We ran transition-state theory on optB88-vdW//r2SCAN+rVV10 on MoCl5 adsorbed on a full inhibitor layer of 1,3-diisopropylimidazol-2-ylidene (bound by IiPr + H* → C9H17N2*; 0.7 per nm²) on amorphous SiO₂ film surface with an areal OH density of 4.1/nm² (lateral cell area: 1.45 nm²) (remark: not checked against measurements; one patch of a glass that a learned potential made; the slab has a lower form; with estimated vibrations) and found that its Arrhenius activation energy of molecular desorption (400 °C) is 2.25 eV, its log10 of the rate constant of molecular desorption in s⁻¹ (250 °C) is -2.7, its log10 of the rate constant of molecular desorption in s⁻¹ (400 °C) is 2.2 and its log10 of the rate constant of molecular desorption in s⁻¹ (550 °C) is 5.2.